First-principles data

1. In3ScAl2N6 (space group P31m): DFT (PBE) hole effective mass m_h* harmonically averaged over directions 0.551 m₀, G_H 64.44 GPa, VRH Young's modulus 168.4 GPa, single-crystal elastic constant C11 235.4 GPa, single-crystal elastic constant C12 110.3 GPa
2. Mo2 S3 Se1, freestanding sheet, strained +0.5% along both in-plane axes: vdW-DF-cx hole effective mass m_h* harmonically averaged over directions 0.614 m₀, elastic strain energy 0.604 meV atom⁻¹, avg. in-plane σ_2D (tension > 0) 0.814 N/m